Calculated properties

crystal	case	theory	remark	result
non-crystalline InGaZnO₄	O atom (bonded to 2 In and 1 Ga at 1.85 to 2.13 Å), defect-free, quenched sample 5	r2SCAN with semicore states	such values missed their lab check; a learned potential made the glass	¹⁷O NMR quadrupolar coupling parameter C_Q 5.09 MHz
Cl on O's site in amorphous In-Ga-Zn oxide (In:Ga:Zn = 4:1:1)	at an O site originally bonded to Ga at 2.00 Å, Zn at 2.07 Å, In at 2.27 Å, In at 2.30 Å, Fermi level at the conduction band minimum, against ½Cl2 and ½O2	HISS	a learned potential made the glass; not checked against measurements; one site in one model; includes a lasting rearrangement of the glass	energy required to form the defect in charge state +1 1.63 eV
the reaction SiF* → F* + Si* on Rh(111)	-	RPBE//rev-vdW-DF2	not checked against measurements	reaction energy at infinite separation of the adsorbed species 1.98 eV
V(O)H₂ + H⁺ + 2e⁻ channel in the electron ionization of gas-phase V(O)H₃	-	ωB97M-V//ωB97X-D3(BJ)	not checked against measurements; unsure, as CCSD(T) disagrees	thermochemical threshold Eth(0 K) 15.48 eV
Hf vacancy on Si-terminated C49 HfSi2(021)	ideal cut	RPBE	the same calculation in r2SCAN missed its lab check on pure metals' adatoms; its lowest form is Si vacancy plus Hf vacancy plus Si adatom; a lower path may exist; a lower form of the defect may exist; another, rearranged cut of this plane is lower; this ideal face wouldn't be stable in equilibrium	Em (∥ [100]) 2.69 eV; sum of formation and migration energies for diffusion along [100], stoichiometric composition at 300 °C 3.65 eV; migration barrier along [100] relative to the lowest metastable state on the path 2.10 eV; transition-state energy relative to the unreconstructed defect for migration along [100] 2.45 eV; migration barrier perpendicular to [100] 3.20 eV; total activation energy of diffusion (E_form + E_mig), direction perpendicular to [100], stoichiometric crystal at 300 °C 4.16 eV
gas-phase reaction TiCl3(NHiPr) → TiCl3 + NHiPr	-	PBE0-D3(BJ)	not checked against measurements	bond strength as the dissociation enthalpy at T = 298 K 313.7 kJ/mol; reaction entropy at 298 K and 1 bar 190 J/(mol K)
a-SiO₂ with a surface OH coverage of 4.1 per nm²	reaction O-H* + Hf(NMe2)4 → O-Hf(NMe2)3* + HNMe2 (Hf(NMe2)4 = tetrakis(dimethylamido)hafnium) at a full inhibitor layer of CF3COOH (bound by CF3COOH + OH* → C2O2F3* + H2O; 3.4 per nm²), less one molecule per cell,, 1.45 nm² cell, gas at 10 Pa	transition-state theory on r2SCAN+rVV10	not checked against measurements; from a constrained structure, not a true saddle; one patch of a glass that a learned potential made; the slab has a lower form; with estimated vibrations	log10 of the frequency factor for reaction of the adsorbed molecule in s⁻¹ at 250 °C 9.9; log10 of the surface reaction rate constant relative to the adsorbed state, k in s⁻¹, T = 250 °C 7.2
carbon-doped SiGe (F-43m) with a dopant concentration of 8.7×10²⁰ atoms/cm³ (3.7% of the germanium replaced)	ordered alloy, periodic array of neutral dopants, at the undoped r2SCAN lattice, no spin-orbit coupling	DFT-r2SCAN	not checked against measurements	rms electron–impurity matrix element times supercell volume at momentum transfer 1.07 Å⁻¹, 0.12 eV from the band edge 45 eV Å³